Cs4Pr2S4Se3 (P2, No. 3), gap: HSE06, wavelength: 589, thickness: 500 by DFT (r2SCAN) (remark: 4f levels left out) → calculated Kane energy at the minimum direct band gap 0.42 eV
BiMg35O36 (I4/mmm, No. 139) by DFT (r2SCAN) → E_f -2.83 eV/atom
BeCO3 (beryllium carbonate) (P4122, No. 91) by DFT (r2SCAN) → total magnetic moment per atom 0.00 μB per atom
VOF (vanadium(III) oxyfluoride) (Pnma, No. 62), temperature: 300 by Boltzmann equation in r²SCAN+U → mean fractional phonon linewidth ⟨Γ/ω⟩ at T = 300 K from r²SCAN+U 1.0 %, wave-like tunneling fraction of the lattice thermal conductivity at 300 K from the Boltzmann transport equation with r2SCAN+U 1.56 %
ScW2C3 (P63/mmc) by DFT (r2SCAN) → volume 10.8 A^3/atom
cristobalite-type boron phosphate by hybrid DFT (HSE06) → calculated band gap 9.53 eV
CdBe2Te3 (Cc) by MPB, on r²SCAN+rVV10 with the gap of HSE06 → shortest wavelength with anomalous dispersion in a waveguide 678 nm
O12ScTi7 (Pca21, No. 29), (1 1 1) slab by DFT (r2SCAN) → specific surface energy 0.98 J m⁻²
CTi2Tl (R-3m, No. 166) by the Boltzmann equation for a metal (on r²SCAN's electron-phonon coupling, with PBEsol's spin-orbit correction) → electron λ_mfp (300 K, r2SCAN, any SOC correction applied) 12.0 nm, phonon-limited electrical resistivity at 300 K 15.36 μΩ·cm, 300 K resistivity of 8-nm-wide square nanowires from r2SCAN, corrected for spin-orbit interaction where applicable 22.3 μΩ·cm, Drude relaxation time at 300 K (r2SCAN, with any spin-orbit correction) 22.4 fs, ratio of worst-direction to best-direction resistivity in r2SCAN, after any SOC correction 3.45, lowest principal value of ρe-ph at 300 K from r2SCAN with any correction for spin-orbit interaction 11.72 μΩ·cm
ordered InSb0.125P0.875 (P3m1, No. 156), bands: hse06, direction: slowest, kelvin: 300, field: 100, length: 50 by ensemble Monte Carlo (on r²SCAN's valleys corrected by HSE06) → slowest-direction average velocity of electrons over the first 50 nm travelled at F = 100 kV/cm 4.73 10⁷ cm/s, longitudinal electron mobility for a field along the slowest transport direction, by Monte Carlo 5400 cm2/V·s
FeMnSi2 (P21, No. 4) by DFT (r2SCAN) → G-modulus 116 GPa, elastic modulus 290 GPa
BaF4La2Se2 (I4/mmm, No. 139), (1 1 0) slab by DFT (r2SCAN) (remark: may be polar) → specific surface energy 1.19 J m⁻²